First-principles data

reaction Ti(N(CH3)2)4* + H* → Ti(N(CH3)2)3* + HN(CH3)2* on Al-terminated Al3Ti(110) / RPBE//rev-vdW-DF2 (remark: only an estimate, as no saddle converged) / ETS − EIS, with the reactants adsorbed separately as the initial state: 0.66 eV
amorphous Si3N4 with 4.3 NH2 and 4.3 NH per nm², reaction [C5H7O2]* + Mo(cht)(CO)3 → [C5H7O2]Mo(cht)(CO)2* + CO (Mo(cht)(CO)3 = tricarbonyl(cycloheptatriene)molybdenum) at a full inhibitor layer of acetylacetone (enol) (bound by Hacac + NH2* → C5H7O2* + NH3; 3.4 per nm²), 1.16 nm² cell, gas at 10 Pa / transition-state theory on optB88-vdW//r2SCAN+rVV10 (remark: not checked against measurements; an unconfirmed saddle; its edge-sharing tetrahedra may be unusually reactive; one patch of a glass that a learned potential made; the slab has a lower form; with estimated vibrations) / Arrhenius activation energy for reaction from the adsorbed state (250 °C): 1.35 eV / log10 of the rate constant from the adsorbed state in s⁻¹ at 250 °C: 0.3 / log10 of the backward rate constant (s⁻¹) at 250 °C: 9.2 / decadic logarithm of the reaction probability per incident molecule at 250 °C: -11.0
Ge, complex formed by a substitutional As dopant and a substitutional Si dopant, at the measured lattice, charge +1, atom: As with 1 Si at 2.43 Å and 3 Ge at 2.50 Å, part of the defect / HSE06 ΔSCF on r2SCAN geometries (remark: such values missed their lab check; one k-point can split like atoms by about 0.3 eV) / As 3d core-level binding energy shift relative to substitutional As on the Ge site in charge state +1: 0.05 eV
a-In–Ga–Zn–O with cation ratio In:Ga:Zn = 10:1:1, O atom (neighbours In at 2.08 Å (which has 5 O), In at 2.19 Å (5 O), In at 2.21 Å (5 O), In at 2.27 Å (5 O)), quenched structure 1, no defects, broadening of 1 eV, energy axis shifted so the ZnO peak matches experiment / r2SCAN with a full core hole (remark: such values missed their lab check; a learned potential made the glass) / O K-edge absorption threshold (taken at a cross-section of 0.25 Mb): 531.39 eV / centroid energy of the O K-edge absorption spectrum between 528 and 548 eV: 538.29 eV / O K-edge XANES peak energy (peak 1 of 2): 533.0 eV / energy of the 2nd of 2 maxima in the oxygen K-edge X-ray absorption spectrum: 538.3 eV
amorphous SiO2 with 4.1 OH per nm², reaction O-H* + SiMe3(NEt2) → O-SiMe3* + HNEt2 (SiMe3(NEt2) = (diethylamino)trimethylsilane), 1.45 nm² cell / HSE06-D3(BJ)//r2SCAN+rVV10 (remark: not checked against measurements; one patch of a glass that a learned potential made; the reference surface relaxed to a lower form; the slab has a lower form) / ΔE, separated reactants → adsorbed products: -1.67 eV / overall reaction energy, separated reactants to separated products: -1.04 eV / desorption energy of the gaseous by-product: 0.64 eV
Cu2O(100) with a bridging OH density of 5.6 nm⁻², as a model of the native oxide on Cu, reaction MoCl5 → MoCl4* + Cl*, cell footprint 1.43 nm² / r2SCAN+rVV10 / Bader charge of the reacting Cu atom at the transition state: 0.66 e / Bader charge of the reacting O atom at the transition state: -1.19 e / Bader charge of the reacting Mo atom at the transition state: 1.93 e / Bader charge of the reacting Cl atom at the transition state: -0.72 e
amorphous In-Zn oxide (In:Zn = 1:1), In atom (bonded to 6 O at 2.05 to 2.42 Å), defect-free, quenched sample 4 / HSE06 on r2SCAN geometries (remark: such values missed their lab check, which had only other elements; a learned potential made the glass) / ¹¹⁵In quadrupolar coupling constant C_Q: -207 MHz
Rh (#225), Ga on Rh's site at the top of the slip by 1/6[11-2] on (111) / DFT (r2SCAN) / gallium Bader net charge at the nearest site to the fault plane: 0.65 e / nearest-neighbour distance of Ga at the site closest to the fault plane: 2.624 Å / QTAIM charge of Ga at a site remote from the fault: 0.68 e / distance between Ga and its closest neighboring atom, far from the fault: 2.682 Å / defect relaxation volume away from the fault, in the bulk-like region: 0.2 Å^3
the reaction 2 Co(acac)3(g) + 9 Al(CH3)3(g) → Co2Al9(s) + 1/2 CH3CHCH2(g) + 27/2 C2H4(g) + 12 CO(g) + 33/2 CH4(g), acac: acetylacetonate / optB88-vdW//rev-vdW-DF2 (remark: this method missed its lab check, putting depositions too far uphill) / reaction energy without zero-point or thermal corrections: 13.35 eV / free energy change of the reaction at 200 °C, 1 bar of each gas: -7.85 eV / free energy change of the reaction at 300 °C, 1 bar of each gas: -11.92 eV / free energy change of the reaction at 400 °C, 1 bar of each gas: -15.90 eV
(0001) surface of wurtzite CoO bearing 5.7 bridging OH groups per square nanometre, representing cobalt native oxide, reaction [C6H6N]* + Hf(NMe2)4 → NMe2* + [C6H6N]Hf(NMe2)3 (Hf(NMe2)4 = tetrakis(dimethylamido)hafnium) at a full inhibitor layer of aniline (bound by aniline + OH* → C6H6N* + H2O; 3.6 per nm²), less one molecule per cell,, 1.40 nm² surface unit cell, gas-phase pressure of 10 Pa / transition-state theory on optB88-vdW//r2SCAN+rVV10 (remark: not checked against measurements; a higher saddle may lie on the way; from a constrained structure, not a true saddle; in the adsorbed product the ligand only bridges to the surface; the products lie above the transition state; the top may be a constrained point on the way into the layer; this method nearly closes the oxide's gap; with estimated vibrations) / log10 of net reaction events per site per second at 150 °C, disregarding competing reactions: -0.3 / log10 of net reaction events per site per second at 250 °C, disregarding competing reactions: 0.2 / log10 of net reaction events per site per second at 350 °C, disregarding competing reactions: 0.4
a-InGaZnO4 (low density, 5.24 g/cc), In atom (neighbours O at 2.12, 2.13, 2.14, 2.17 and 2.20 Å; nearest metal Zn at 3.12 Å; 5.33 Å from the defect) at an O vacancy (charge +1; the missing O was bonded to 1 Ga and 2 Zn; nearest metals Ga at 1.9 Å, Zn at 2.3 Å, Zn at 2.3 Å, Zn at 3.1 Å and In at 3.7 Å) / LAK on r2SCAN geometries (remark: a learned potential made the glass; this form is never the stable one in HSE06) / spin-up minus spin-down s-electron count in the atomic PAW sphere: 0.005 electrons / np↑ − np↓ within the atomic PAW sphere: 0.001 electrons / d-projected spin population within the atomic PAW sphere: 0.000 electrons
the gas-phase dissociative electron attachment e⁻ + AlH2(PH3) → AlH(PH3)⁻ + H / B2GP-PLYP-D3(BJ)//ωB97X-D3(BJ) (remark: not checked against measurements) / thermochemical threshold Eth(0 K): 2.15 eV
a-In–Ga–Zn–O with cation ratio In:Ga:Zn = 1:4:1, O vacancy (charge +1; the missing O was bonded to 1 In, 1 Ga and 1 Zn; nearest metals Ga at 1.7 Å, In at 2.0 Å, Zn at 2.5 Å, Ga at 3.2 Å and Ga at 3.5 Å) / DFT (r2SCAN) (remark: not checked against measurements; a learned potential made the glass; this form is never the stable one in HSE06) / second-moment width √M2 of the full In, Ga and H ESR hyperfine envelope: 194.5 mT / standard deviation of the complete electron paramagnetic resonance line shape from hyperfine coupling to all indium, gallium and hydrogen nuclei but the single largest contributor: 30.8 mT / PR_spin (fraction of cell, ≈170 atoms): 0.049
layered hexagonal (held flat) Al0.75Sc0.25N with B on 8.33% of the cation sites, stress-free, one quasi-random Al32Sc12B4N48 cell / DFT (r2SCAN) (remark: not checked against measurements) / lattice parameter a: 3.352 Å / unit-cell parameter c: 4.356 Å
gaseous Mo(MeCp)(CO)2(NO)⁻, doublet, anion of: dicarbonyl(methylcyclopentadienyl)(nitrosyl)molybdenum / ωB97X-D3(BJ) / net spin population on each carbon monoxide ligand by Hirshfeld partitioning: 0.04 / Hirshfeld spin population on the nitrosyl ligand: 0.93
an adatom of Ti on free-standing monolayer SnO / hybrid DFT (HSE06) (remark: the same atoms are lower as another defect; not checked against measurements) / charge-neutral formation energy, hcp Ti reference: 1.54 eV
gas-phase MgH(OH) fragmentation yielding MgH and OH / PBE0-D3(BJ)//ωB97X-D3(BJ) (remark: not checked against measurements) / dissociation energy at 0 K: 4.48 eV
B20 CoSi (P213) / RPBE (remark: not checked against measurements) / dimensionless electron–phonon coupling λel-ph: 0.100 / electron–phonon transport coupling parameter: 0.0946 / Allen-Dynes logarithmic average phonon frequency: 28.6 meV
reactant complex of the gas-phase oxidative addition Ir(MeCp) + NH3 → IrH(MeCp)(NH2), on the triplet surface / PBE0-D3(BJ)//ωB97X-D3(BJ) (remark: not checked against measurements; strong spin-orbit coupling is left out) / H_rel (298 K, separated reactants as zero): -156.9 kJ mol⁻¹
α-As2Te3, Si substituting for As, 4i Wyckoff site, 6 Te neighbours, mean distance 2.87 Å / DD-RSH-CAM (remark: a charge may not be stable; this method missed its lab check on levels) / zero-phonon transition energy for hole capture by the q = -1 defect: 0.36 eV / relaxation energy E_rel (hole capture, initial charge -1): 0.10 eV / Eem (radiative h⁺ capture, initial charge -1): 0.27 eV / full width at half maximum of the emission band at 300 K for hole capture at charge -1: 0.17 eV
substitutional N at a top-layer Al site of the Al-terminated θ-CuAl2(001) surface, structural relaxation displaces nitrogen from the site / r2SCAN+rVV10 on rescaled rev-vdW-DF2 geometries (remark: the same calculation in rev-vdW-DF2 missed its lab check on pure metals) / E_form(N_Al) with respect to NH3(g) − 3/2 H2(g) and solid Al: 0.66 eV
substrate-free MoS2 monolayer with sulfur vacancies on 1/16 of its top-face S sites and adsorbed N2O, adsorbed as the whole molecule, 0.72 per square nanometre / r2SCAN+rVV10 (remark: not checked against measurements; at best metastable, as a reacted form is lower in r2SCAN+rVV10) / energy of adsorption, negative when adsorption is favorable: -1.93 eV
beta-Ga2O3, Co substituting for Ga, charge -1, spin 3/2, on the Ga site with 6 O at a mean 2.00 Å, about Cs symmetry, nucleus: Ga with 6 O at 1.89 to 2.12 Å, 3.02 Å from the atom with the most spin, mean of 2 alike / PBEsol on HSE06 geometries (remark: the isotropic part lacks core polarization) / isotropic hyperfine parameter a(⁶⁹Ga): -17.6 MHz / ⁶⁹Ga anisotropic hyperfine parameter b (A∥ = a + 2b): 0.54 MHz
fragmentation of an isolated Cr(PF3)2 molecule into Cr(PF3)⁻ and PF3 upon electron attachment / PBE0-D3(BJ)//ωB97X-D3(BJ) (remark: not checked against measurements) / thermochemical threshold Eth(0 K): -0.31 eV